Calculations on an O vacancy that has trapped two H in amorphous Ga<sub>2</sub>O<sub>3</sub> with HISS (remark: a learned potential made the glass; not checked against measurements) yield a σ over sites of the H insertion energy per atom, from H<sub>2</sub> gas into the vacancy, empty charge state 0, filled charge state 0, E<sub>F</sub> = CBM of 0.12 eV and a σ over sites of the H insertion energy per atom, from H<sub>2</sub> gas into the vacancy, empty charge state +2, filled charge state 0, E<sub>F</sub> = CBM of 0.39 eV.

Calculations on an O vacancy holding one H in amorphous In-Zn oxide (In:Zn = 1:3) with HSE06 (relaxed in HSE06) (remark: a learned potential made the glass; not checked against measurements) yield a σ over sites of the H insertion energy per atom, from H<sub>2</sub> gas into the vacancy, empty charge state 0, filled charge state +1, E<sub>F</sub> = CBM of 0.28 eV and a σ over sites of the H insertion energy per atom, from H<sub>2</sub> gas into the vacancy, empty charge state +2, filled charge state +1, E<sub>F</sub> = CBM of 0.39 eV.

Calculations on two hydrogen atoms substituting for one oxygen atom in a low-density amorphous InGaZnO<sub>4</sub> model (4.75 g/cm³) with HISS (remark: a learned potential made the glass; not checked against measurements) yield a σ over sites of the H insertion energy per atom, from H<sub>2</sub> gas into the vacancy, empty charge state 0, filled charge state 0, E<sub>F</sub> = CBM of 0.24 eV and a σ over sites of the H insertion energy per atom, from H<sub>2</sub> gas into the vacancy, empty charge state +2, filled charge state 0, E<sub>F</sub> = CBM of 0.39 eV.

With HISS, we obtain for a single H trapped at an O vacancy in amorphous In–Ga–O with an In:Ga cation ratio of 3:1 (remark: a learned potential made the glass; not checked against measurements) a σ over sites of the H insertion energy per atom, from H<sub>2</sub> gas into the vacancy, empty charge state 0, filled charge state +1, E<sub>F</sub> = CBM of 0.26 eV and a σ over sites of the H insertion energy per atom, from H<sub>2</sub> gas into the vacancy, empty charge state +2, filled charge state +1, E<sub>F</sub> = CBM of 0.56 eV.

Calculations on substitutional hydrogen on an oxygen site, H_O, in amorphous indium gallium zinc oxide (In:Ga:Zn = 10:1:1) with DFT-r2SCAN (remark: a learned potential made the glass; not checked against measurements) yield a σ over sites of the H insertion energy per atom, from H<sub>2</sub> gas into the vacancy, empty charge state 0, filled charge state +1, E<sub>F</sub> = CBM of 0.30 eV and a σ over sites of the H insertion energy per atom, from H<sub>2</sub> gas into the vacancy, empty charge state +2, filled charge state +1, E<sub>F</sub> = CBM of 0.35 eV.

With HISS, we obtain for an O vacancy binding two H atoms in amorphous In-Ga-Zn-O (In:Ga:Zn = 2:1:1) (remark: a learned potential made the glass; not checked against measurements) a σ over sites of the H insertion energy per atom, from H<sub>2</sub> gas into the vacancy, empty charge state 0, filled charge state 0, E<sub>F</sub> = CBM of 0.19 eV and a σ over sites of the H insertion energy per atom, from H<sub>2</sub> gas into the vacancy, empty charge state +2, filled charge state 0, E<sub>F</sub> = CBM of 0.27 eV.

With HSE06 (relaxed in HSE06), we obtain for an O vacancy holding one H in amorphous In-Ga oxide (In:Ga = 1:5) (remark: a learned potential made the glass; not checked against measurements) a σ over sites of the H insertion energy per atom, from H<sub>2</sub> gas into the vacancy, empty charge state 0, filled charge state +1, E<sub>F</sub> = CBM of 0.37 eV and a σ over sites of the H insertion energy per atom, from H<sub>2</sub> gas into the vacancy, empty charge state +2, filled charge state +1, E<sub>F</sub> = CBM of 0.62 eV.

With DD-PBE0, we obtain for a single H trapped at an O vacancy in amorphous In–Ga–O with an In:Ga cation ratio of 1:1 (remark: a learned potential made the glass; not checked against measurements) a σ over sites of the H insertion energy per atom, from H<sub>2</sub> gas into the vacancy, empty charge state 0, filled charge state +1, E<sub>F</sub> = CBM of 0.43 eV and a σ over sites of the H insertion energy per atom, from H<sub>2</sub> gas into the vacancy, empty charge state +2, filled charge state +1, E<sub>F</sub> = CBM of 0.50 eV.

Calculations on an O vacancy filled by one H in amorphous In<sub>2</sub>O<sub>3</sub> with HSE06 (relaxed in HSE06) (remark: a learned potential made the glass; not checked against measurements) yield a σ over sites of the H insertion energy per atom, from H<sub>2</sub> gas into the vacancy, empty charge state +2, filled charge state +1, E<sub>F</sub> = CBM of 0.35 eV.

Calculations on two H sitting in one O vacancy of amorphous Ga-Zn oxide having Ga:Zn = 1:5 with HISS (remark: a learned potential made the glass; not checked against measurements) yield a σ over sites of the H insertion energy per atom, from H<sub>2</sub> gas into the vacancy, empty charge state 0, filled charge state 0, E<sub>F</sub> = CBM of 0.32 eV and a σ over sites of the H insertion energy per atom, from H<sub>2</sub> gas into the vacancy, empty charge state +2, filled charge state 0, E<sub>F</sub> = CBM of 0.41 eV.